DFT results

CoB (cobalt monoboride) (Pnma) (+2% uniaxial strain along [100], other dimensions held) was studied in PET-OMAD-S (machine-learned potential), where its strain energy equals 4.105 meV per atom and its uniaxial tensile stress (negative in compression) equals 8.587 GPa.

VCo₂Pb (Fm-3m) was studied in LDA, where its electronic density of states near the Fermi level (within about 0.2 eV) equals 1.429 states/eV per atom, its average band velocity magnitude at E_F equals 1.308 10⁵ m/s, its spin polarisation in the vicinity of the Fermi level equals 27.18 % and its maximum local spin moment equals 0.896 μ_B.